Computed values

Task: estimate the DD-r2SCAN result for the O vacancy (V_O) in rutile SnO2 (total spin moment of 0 μB in the +2 charge state and 1 μB in the +1 charge state).
Answer: mass-weighted atomic displacement between the relaxed +2 and +1 charge states 3.12 amu^½ Å and maximum displacement of any atom between the q = +2 and q = +1 geometries 0.15 Å

Task: estimate the HSE06 result for oxygen interstitial close to the amorphous Al2O3/amorphous InGaZnO4 interface (in a-InGaZnO4 1.5 Å from interface 2, nearest neighbours 1 Al + 1 O when q = 0, 1 Al + 2 In when q = -2) (remark: one site in one model; a metastable level; the glass itself may hold the carrier; not converged with the cell's size; this method missed its lab check; includes rebonding).
Answer: ΔQ between the relaxed geometries of charge states 0 and -1 15.0 amu^½ Å